Simulation summary

amorphous In-Zn-O with In:Zn = 2:1, O atom (neighbours In at 2.08 Å (which has 6 O), In at 2.10 Å (5 O), In at 2.14 Å (5 O); 2.88 Å from the defect) at an O vacancy (charge 0; the missing O was bonded to 3 In; nearest metals In at 1.6 Å, In at 2.0 Å, In at 2.3 Å, In at 3.6 Å and In at 3.6 Å), 1 eV broadening, energies calibrated against the measured ZnO peak by r2SCAN with a full core hole (remark: such values missed their lab check; a learned potential made the glass; it may ionize in a larger cell) → O K-edge XANES onset energy at σ = 0.25 Mb 530.90 eV, centroid energy of the O K-edge absorption spectrum between 528 and 548 eV 538.14 eV, O K-edge XAS peak position (1st of 4 peaks) 532.4 eV, hν at the 2nd of 4 O K-edge absorption maxima 536.2 eV, O K-edge absorption peak energy (3rd of 4 peaks) 539.1 eV, X-ray absorption peak energy E_p (O K edge, 4th of 4 peaks) 542.4 eV